Calculated properties

diamond cubic Si, (Pt_Si–Zn_Si) defect complex, charge -1, spin 1/2, about Cs symmetry, nucleus: Pt with 3 Si at 2.32 to 2.34 Å and 1 Zn at 2.54 Å, part of the defect and with the most spin
functional: HSE06 hybrid DFT
remark: transition-metal guests' couplings missed their lab check; sensitive to the k-mesh; rough, as it's sensitive to the k-mesh; the orbital term is left out, and may be large
axial hyperfine parameter b for platinum-195 (defined by A∥ = a + 2b): 260 MHz

a 6-atom Fe cluster on bare NiAl(110), lowest form found, unreacted with the surface
functional: RPBE
remark: the same calculation in r2SCAN+rVV10 missed its lab check
average adatom–adatom binding energy per atom of the cluster, isolated-adatom reference (positive = attractive): 0.51 eV
dissociation energy for loss of one atom as an isolated adatom: 0.78 eV
energy per atom relative to the bulk metal: 0.88 eV
binding energy per atom relative to free atoms (positive = bound): 3.39 eV
energy cost of dividing into two surface-bound clusters with 4 and 2 atoms: 1.37 eV
energy cost of dividing into two surface-bound clusters with 3 and 3 atoms: 1.02 eV

bixbyite In2O3 (Ia-3), Si on In's site next to Zn on In's site, charge +1, spin 1/2, on the In site with 6 O at a mean 2.19 Å and the In site with 6 O at a mean 2.19 Å, about C1 symmetry, nucleus: O with 1 Si at 1.65 Å and 1 In at 2.33 Å, 2.23 Å from the atom with the most spin
functional: HSE06 hybrid DFT
remark: a lower, rearranged state exists
Fermi contact hyperfine coupling a_iso of ¹⁷O: -48.4 MHz
anisotropic part b of the ¹⁷O hyperfine interaction (A∥ = a_iso + 2b): -68.6 MHz
oxygen-17 quadrupole coupling constant (QCC): 6.98 MHz
asymmetry parameter of the electric-field-gradient (EFG) tensor: 0.60
Voronoi spin population of the atom: 0.415 electrons
PAW-sphere s spin population of the atom: 0.009 electrons

OH-terminated α-cristobalite SiO2(101) with 4.9 single Si-OH groups per nm², band of the torsion of SeH bonded to Hf (one mode per cell) at the reacting site after the step O-HfCl3* + H2Se → O-HfCl2(SeH)* + HCl (earlier: HfCl4 binds at O-H and loses Cl as HCl), 1.6 nm² supercell
functional: HSE06-D3(BJ)
remark: such values missed their lab check in r2SCAN+rVV10; the product may have lower forms; less sure, as it couples to atoms that were held
harmonic wavenumber: 305 1/cm

hydroxylated monoclinic HfO2(001), with 7.6 bridging OH per nm², then modified (OH replaced by Cl: 0.9 per nm²), recoil ejection of HfCl from the surface, kick along the outward normal to the group HfCl as a whole with ligands that it shared with its neighbours, which has 5 Hf-O and 1 Cl-Hf bonds to the surface and whose Hf lies 1.80 Å below the highest atom, 1.06 nm² cell at 0 K
functional: r²SCAN molecular dynamics
remark: not checked against measurements; may be off, as the trajectory didn't conserve energy well; it passes close to another atom; the threshold for a recoil of one of its atoms alone could be quite different
critical recoil energy for the Hf to be ejected as HfClO(OH): 17.9 eV

GeSe with an amorphous structure, reaction Ge-Ge + CH3OH → Ge-OCH3 + H-Ge of one molecule with one Ge-Ge bond, typical single bond, r = 2.6 Å, attacked Ge (3 Se, 1 Ge), leaving Ge (2 Se, 1 Ge, at 94° and 103° to the bond)
functional: rev-vdW-DF2 on r²SCAN+rVV10 geometries
remark: not checked against measurements; a learned potential made the glass
energy of the pre-reaction complex relative to the gas-phase molecule and the bare glass: 0.25 eV

a-InGaZnO (In:Ga:Zn = 1:2:1), O atom (neighbours Ga at 1.83 Å (which has 4 O), Zn at 1.90 Å (4 O), In at 2.13 Å (5 O)), no defects, quench #6, broadening = 1 eV, energy calibrated to expt. ZnO peak
functional: r²SCAN with half a core hole
remark: not checked against measurements; a learned potential made the glass
O K-edge XANES peak cross-section (only peak): 1.82 Mb

hexafluorobutadiene adsorbed on bare β-Si3N4(0001), associative (non-dissociative) adsorption at 0.67 nm⁻²
functional: r²SCAN+rVV10
remark: the surface is metastable, as it has a lower form; at best metastable, as a reacted form is lower in r2SCAN+rVV10
length of the shortest adsorbate-to-surface C-Si bond: 1.96 angstrom
length of the shortest adsorbate-to-surface F-Si bond: 1.83 angstrom
length of the shortest adsorbate-to-surface C-N bond: 1.43 angstrom
largest change in C–C bond distance upon adsorption: 0.270 angstrom
maximum adsorption-induced C–F bond length change: 0.099 angstrom

Ni2Al3 (P-3m1), interstitial Ar diffusion, 2D migration within the (001) plane, highest saddle point, Ar with 8 Al + 4 Ni neighbours, host Al relaxed off-site
functional: r2SCAN meta-GGA
energy ħω of the lower of the two Ar modes transverse to the diffusion path (frozen lattice): 25 meV
vibrational quantum of Ar for the higher of two modes orthogonal to the reaction coordinate (rigid host): 32 meV

monoclinic Ga2O3, (N_O–H_i) defect complex, O site in a shell of 3 Ga, mean radius 1.87 Å, charge states +1 and 0 with net moments of 1 μB and 0 μB respectively, the 0 state being metastable
functional: HSE06 hybrid DFT
remark: one charge is never the lowest (negative U); such barriers missed their lab check, and real ones can be far lower
classical barrier for electron capture at charge state +1 (configuration-coordinate diagram): 0.05 eV
Marcus activation energy for electron capture by the defect in charge state +1: 0.05 eV

cubic ZnS (F-43m) with Ga/(Ga+Zn) = 6.25% (1.6×10²¹ cm⁻³), neutral dopants in a periodic supercell, undoped r2SCAN lattice parameters
functional: r2SCAN meta-GGA
remark: not checked against measurements
average relative lattice constant change expected on relaxing the supercell: 0.505 %
relative change in lattice parameter per unit dopant concentration: 3.17 Å³
computed strain-induced band-gap shift (dopant lattice strain only): -0.070 eV

NbAl3 (I4/mmm), Ti diffusing by the vacancy mechanism, substitutional on the Al site, paired with V_Al
functional: r2SCAN meta-GGA
remark: not checked against measurements
binding energy of the solute–vacancy pair (positive values mean binding): 0.22 eV

elementary step *SiClN(CH3)2 → *SiN(CH3)2 + *Cl over Sc/Si-terminated ScSi(010) (lattice parameters ordered c < a < b)
functional: rev-vdW-DF2
remark: the saddle is mainly another motion than the bond's breaking
stretched Si-Cl bond length in the TS geometry (bond breaking): 2.27 angstrom
ν‡ (magnitude of the imaginary frequency, fixed slab): 42 1/cm
total net Bader charge of the adsorbed species in the TS geometry: -1.11 e
zero-point energy correction to the forward activation energy: 0.00 eV

N on Si's site with added H near the interface of SiO2 on Si(001) (model 2), 8.3 Å into the Si from interface 1
functional: r2SCAN meta-GGA
remark: one site in one model; one charge is only metastable; the passivant doesn't stay bonded at the defect; the same calculation in HSE06 missed its lab check
E(+1/0) − EV, with EV of Si: -0.61 eV

homogeneous gas-phase protolytic reaction between TaH2Cl3 and H2 producing TaH3Cl2 and HCl
functional: ωB97M-V//ωB97X-D3(BJ)
remark: this method missed its lab check on transition metals' reaction enthalpies
ΔH of reaction at 298 K: 132.2 kJ mol⁻¹
reaction Gibbs energy ΔrG at 100 °C and 1 bar: 120.1 kJ mol⁻¹
reaction Gibbs energy ΔrG at 200 °C and 1 bar: 116.8 kJ mol⁻¹
reaction Gibbs energy ΔrG at 300 °C and 1 bar: 113.7 kJ mol⁻¹
reaction Gibbs energy ΔrG at 400 °C and 1 bar: 110.7 kJ mol⁻¹

Si-O bond breaking by F⁻ in the water-solvated Si(CH3)(OH)2-OSiH3 cluster model of a low-dielectric-constant organosilicate, explicit solvation by 2 further H2O, 1 mol dm⁻³ etchant, by an associative mechanism
functional: LC-ωPBE-D3(BJ)/SMD//B3LYP-D4
remark: this method missed its lab check; the change with temperature is unreliable
log10 of the Eyring rate constant per bond (s⁻¹) at 80 °C and 1 M etchant: 2.8

bare α-Al2O3(0001), B atom (bonded to 3 H, and to O of the surface) of intact adsorbed BH3, coverage 0.73 per nm²
functional: r²SCAN on r²SCAN+rVV10 geometries
atoms-in-molecules (AIM) charge on B in the ground state: 1.90 e
Bader charge of B with the core hole (hole charge included): 0.31 e
change in adsorbate Bader electron population from the ground state to the core-hole state (overestimates electron transfer): 0.46

bare NiO(100), reaction NiCl2(PMe3)* + 2 H* (on O) → Ni vacancy holding 2 H + NiCl2(PMe3)(g) at a top Ni atom (originally bonded to 5 O), 1.38 nm² cell
functional: ωB97M-V//r²SCAN+rVV10
remark: not checked against measurements; a structure isn't fully relaxed; another spin state is close in energy
energy required for desorption of the etch product: 3.24 eV

cubic GaAs, Pt_i, neutral, defect concentration 1 × 10²⁰ cm⁻³
functional: PBEsol (partly with r²SCAN force constants) + T-matrix and Boltzmann transport
remark: the same calculation in r2SCAN missed its lab check; rough, as an atom is too loosely held to be harmonic
⟨τph-def⁻¹⟩ at 0.5 THz: 1.8 ns⁻¹
⟨τph-def⁻¹⟩ at 1 THz: 9.8 ns⁻¹
⟨τph-def⁻¹⟩ at 1.5 THz: 40 ns⁻¹
⟨τph-def⁻¹⟩ at 2 THz: 83 ns⁻¹
⟨τph-def⁻¹⟩ at 3 THz: 95 ns⁻¹
⟨τph-def⁻¹⟩ at 4 THz: 69 ns⁻¹

a-InGaZnO (In:Ga:Zn = 1:1:2), In atom (bonded to 5 O; to 6 O without the defect; 2.36 Å from the defect) at an O vacancy (charge +2; the missing O was bonded to 2 In and 2 Zn; nearest metals Zn at 2.3 Å, In at 2.3 Å, In at 2.4 Å, Zn at 2.9 Å and Zn at 3.2 Å)
functional: HSE06 on r²SCAN geometries
remark: such values missed their lab check, which had only other elements; a learned potential made the glass; includes a lasting rearrangement of the glass
¹¹⁵In NMR quadrupolar coupling parameter C_Q: 226 MHz

wurtzite BeO (P63mc), vacancy of O, net spin 0 μB at charge -2 and 1 μB at charge -3
functional: HISS
remark: a lower electronic state was found; one charge is never the lowest (negative U); one vibration describes it poorly; such barriers missed their lab check, and real ones can be far lower
classical barrier for electron capture at charge state -2 (configuration-coordinate diagram): 0.03 eV
Marcus activation energy for electron capture by the defect in charge state -2: 0.07 eV

lone Pt atom adsorbed on Ta(110) with both in-plane lattice constants expanded by 3%
functional: transition-state theory on RPBE with r²SCAN+rVV10's prefactor
remark: not checked against measurements
hopping rate per path in the easiest direction at 25 °C: 22 s⁻¹
hopping rate per path in the easiest direction at 100 °C: 3000 s⁻¹
hopping rate per path in the easiest direction at 250 °C: 840000 s⁻¹
hopping rate per path in the easiest direction at 400 °C: 1.9e+07 s⁻¹

clean Pt(111) surface, surface Pt atom (bonded to 9 Pt, and to C of the adsorbate; 0.1 Å above the adsorbate-free surface's top heavy atom; one of 5 alike) beside the adsorbed product of the step W(CO)5* → W(CO)4* + CO* (earlier: W(CO)6 dissociates at its bond to CO), surface concentration Γ = 0.94 nm⁻²
functional: r²SCAN+rVV10
remark: the program warned about the relaxation's electronic state; the product may have lower forms
lower end of the Pt–Pt bond-length range: 2.71 angstrom
length of the longest platinum–platinum bond: 2.88 angstrom
bond length between surface Pt and adsorbate C: 2.08 angstrom

gas-phase dissociation W(CO)5(PMe3) → W(CO)4(PMe3) + CO
functional: B2GP-PLYP-D3(BJ)//ωB97X-D3(BJ)
remark: not checked against measurements
bond cleavage energy at 0 K: 2.10 eV